Simulation summary

DFT (PBEsol) run on Cu₂SnBi (space group P3̄m1) finished: lowest zone-centre optic mode frequency (negative when imaginary) = 58.31 cm^-1
sX-LDA run on MgSn₄Te₅ (space group I4/m) finished: calculated band-gap energy = 0.21 eV
DFT (r2SCAN) run on LaCu₆In₆ (space group C2/m), Sn atom occupying an In lattice site (site 2 of 3), site fraction 1/12 finished: N(E) within ~0.4 eV of E_F = 0.270 states/eV per atom
r²SCAN+SOC run on Y₃RhPd₂Sn₃ (space group P6̄2m) (remark: doubtful: it includes the strain energy of another functional's geometry) finished: enthalpy of formation = -1.01 eV atom⁻¹
r²SCAN+D3(BJ)-ATM run on HgAlSCl (space group P3m1), (11-20) surface, 9.1 Å film finished: electron affinity = 3.44 eV
rev-vdW-DF2 run on Hf₄ZnGa (space group P4/mcc) (remark: doubtful: it includes the strain energy of another functional's geometry) finished: enthalpy of formation = -0.34 eV atom⁻¹
hybrid DFT (HSE06) run on Y3PdAl5 (space group P-62m), (10-10) surface, 12.1 Å film finished: work function φ = 3.40 eV
SOGGA run on YScRhNi (space group F4̄3m) finished: N(E) within ~0.4 eV of E_F = 0.633 states/eV per atom
DFT (r2SCAN) run on YTi₂Al₄ (space group I4/mmm), (100) slab, 10.3 Å thick film finished: mean distance to the closest neighbouring atom = 2.706 Å, film thickness (nucleus to nucleus) = 9.491 Å, shortest interatomic distance = 2.603 Å
DFT (PBEsol) run on HfPtSi₂ (space group Pmn2₁), (010) slab, 11.4 Å thick film finished: work function φ = 3.94 eV
HISS run on Y₈P₃Te₄Se (space group R3̄m), La atom occupying an Y lattice site (next to 3 P and 3 Te), site fraction 1/16 finished: N(E) within ~0.4 eV of E_F = 0.307 states/eV per atom
DFT-LDA run on hexagonal GST147 (space group P3̄m1), Pd atom occupying a Ge lattice site, site fraction 1/4 finished: calculated largest eigenvalue gap in the neighborhood of the Fermi level = 0.247 eV, calculated energy gap between occupied and unoccupied states = 0.000 eV [measured: GeSb4Te7 (amorphous): optical gap 0.5 eV (film, optical transmission)]